Calculated properties

With DFT-r2SCAN, we obtain for CaAl12 (I4/mmm) a shear modulus of elasticity of 32.1 GPa, a Young's modulus of elasticity of 84.7 GPa, a Poisson's coefficient ν of 0.32, a crystal density of 2.63 g/cc, a bulk modulus of 77.8 GPa and a universal elastic anisotropy (AU) of 0.23.
With r²SCAN+rVV10, we obtain for Ba2GeN (#62) a density of states at the Fermi energy of 0.73 per eV per atom.